N3Sc2Y (#123) was studied in PET-MAD-S 1.6 (machine-learned potential), where its min. optical phonon freq. at Γ (imag. as negative) equals 111.5 cm^-1.

Within r2SCAN, SbScSeTe2 (#44) is found to have a density of states within about 0.2 eV of the Fermi energy of 0.636 states/eV per atom.